At the r²SCAN+D3(BJ)-ATM level, Sr substituting for Ba in BaC2 (space group C2/c) (1 in 8) shows a ΔE_sub of -0.07 eV.